Ta5Mn4Fe (P4/mmm)
functional: r2SCAN meta-GGA
mean atomic volume: 14.1 Å^3/atom